DFT results

We ran r²SCAN on the (1 0 0) face of K₂TeSe₃ in #14 (remark: on (100), next to Se) and found that its energy barrier for CH₄ dissociation from the molecularly adsorbed state (r²SCAN) is 2.70 eV, its activation barrier Ea for dissociative adsorption of CH₄(g) calculated with the r2SCAN functional is 2.613 eV, its EFS(CH₄ dissociation, adjacent fragments, r²SCAN) is 1.16 eV and its r2SCAN TS energy for CH₄ dissociation relative to the gas-phase molecule and clean surface is 2.61 eV.
When the (1 0 0) face of Hf₅Sc₅Ge₆ in #38 is calculated with r²SCAN (remark: on the Sc side of (100), next to Sc), the energy barrier for CH₄ dissociation from the molecularly adsorbed state (r²SCAN) is 0.65 eV, the activation barrier Ea for dissociative adsorption of CH₄(g) calculated with the r2SCAN functional is 0.339 eV and the r2SCAN TS energy for CH₄ dissociation relative to the gas-phase molecule and clean surface is 0.34 eV.
When the (1 1 2) face of Sr₃SiO₅ in #140 is calculated with r²SCAN (remark: on (112), C next to Sr, H to O and Sr), the energy barrier for CH₄ dissociation from the molecularly adsorbed state (r²SCAN) is 0.37 eV, the activation barrier Ea for dissociative adsorption of CH₄(g) calculated with the r2SCAN functional is 0.16 eV and the r2SCAN TS energy for CH₄ dissociation relative to the gas-phase molecule and clean surface is 0.16 eV.
We ran r²SCAN on the (010) surface of Sm3Ru2Ga3 in Cmcm (remark: on (010), C next to Sm, H to Ru and Sm) and found that its energy barrier for CH₄ dissociation from the molecularly adsorbed state (r²SCAN) is 0.59 eV, its activation barrier Ea for dissociative adsorption of CH₄(g) calculated with the r2SCAN functional is 0.392 eV, its EFS(CH₄ dissociation, adjacent fragments, r²SCAN) is -0.47 eV and its r2SCAN TS energy for CH₄ dissociation relative to the gas-phase molecule and clean surface is 0.39 eV.